Computed values

Task: estimate the PBE0-D3(BJ)//ωB97X-D3(BJ) result for the gas-phase dissociation n-C5H12 → nBu + CH3 (parent molecule: pentane) (remark: not checked against measurements).
Answer: BDE at 0 K 3.67 eV

Task: estimate the ωB97M-V//ωB97X-D3(BJ) result for the vapor-phase elimination of atomic Br from PbBr<sub>3</sub> to give PbBr<sub>2</sub> (remark: not checked against measurements).
Answer: BDE at 0 K 0.77 eV

Task: estimate the PBE0-D3(BJ)//ωB97X-D3(BJ) result for the gas-phase dissociation ReO(OMe) → ReO + OCH3 (remark: not checked against measurements; a ground state's spin is unsure; lacks the spin-orbit correction).
Answer: BDE at 0 K 4.59 eV

Q: What does B2GP-PLYP-D3(BJ)//ωB97X-D3(BJ) give for gas-phase W(CO)<sub>5</sub>(OH<sub>2</sub>) fragmentation yielding W(CO)<sub>4</sub>(OH<sub>2</sub>) and CO (remark: not checked against measurements)?
A: The BDE at 0 K is 1.75 eV.

Q: What does B2GP-PLYP-D3(BJ)//ωB97X-D3(BJ) give for the vapor-phase elimination of atomic H from MoHF<sub>4</sub> to give MoF<sub>4</sub> (remark: not checked against measurements)?
A: The BDE at 0 K is 1.70 eV.

Q: What does B2GP-PLYP-D3(BJ)//ωB97X-D3(BJ) give for the vapor-phase elimination of atomic F from TeO<sub>2</sub>F to give TeO<sub>2</sub> (remark: not checked against measurements)?
A: The BDE at 0 K is 2.18 eV.

Task: estimate the PBE0-D3(BJ)//ωB97X-D3(BJ) result for the gas-phase dissociation Mo(C4H6)(CO)4 → Mo(CO)4 + 1,3-C4H6 (ligand: butadiene) (remark: not checked against measurements).
Answer: BDE at 0 K 2.08 eV

Task: estimate the B2GP-PLYP-D3(BJ)//ωB97X-D3(BJ) result for gas-phase RhH(PF<sub>3</sub>)<sub>3</sub> fragmentation yielding RhH(PF<sub>3</sub>)<sub>2</sub> and PF<sub>3</sub> (remark: not checked against measurements).
Answer: BDE at 0 K 1.88 eV

Task: estimate the ωB97M-V//ωB97X-D3(BJ) result for the gas-phase dissociation TiEtCl2 → TiEtCl + Cl (remark: not checked against measurements).
Answer: BDE at 0 K 4.77 eV

Task: estimate the ωB97M-V//ωB97X-D3(BJ) result for the vapor-phase elimination of atomic Cl from Si<sub>2</sub>Cl<sub>6</sub> to give Si(SiCl<sub>3</sub>)Cl<sub>2</sub> (remark: not checked against measurements).
Answer: BDE at 0 K 4.65 eV

Task: estimate the PBE0-D3(BJ)//ωB97X-D3(BJ) result for gas-phase P(NH<sub>2</sub>)<sub>3</sub> fragmentation yielding P(NH<sub>2</sub>)<sub>2</sub> and NH<sub>2</sub> (remark: not checked against measurements).
Answer: BDE at 0 K 3.38 eV

Q: What does r2SCAN-D4//ωB97X-D3(BJ) give for the gas-phase dissociation Si(NMe2)(OMe) → Si(OMe) + NMe2 (remark: not checked against measurements)?
A: The BDE at 0 K is 3.73 eV.

Q: What does B2GP-PLYP-D3(BJ)//ωB97X-D3(BJ) give for the gas-phase dissociation In(allyl)Me → In(allyl) + CH3 (remark: not checked against measurements; a structure keeps a stray imaginary mode)?
A: The BDE at 0 K is 0.71 eV.

Task: estimate the B2GP-PLYP-D3(BJ)//ωB97X-D3(BJ) result for gas-phase YH homolysis to Y and H (remark: not checked against measurements; an atom's spin-orbit lowering may be too small).
Answer: BDE at 0 K 2.74 eV

Q: What does B2GP-PLYP-D3(BJ)//ωB97X-D3(BJ) give for the gas-phase dissociation Rh(MeCp)(C4H6) → Rh(C4H6) + MeCp (ligand: butadiene) (remark: not checked against measurements)?
A: The BDE at 0 K is 4.81 eV.

Q: What does PBE0-D3(BJ)//ωB97X-D3(BJ) give for the gas-phase dissociation ZnEt2(NH3) → ZnEt(NH3) + C2H5 (remark: not checked against measurements)?
A: The BDE at 0 K is 2.74 eV.